Computed values

## Cu2Al, (001) film, about 11 Å thick, with Sn for the outermost Al
GGA-PBEsol results
calculated bandgap energy: 0.00 eV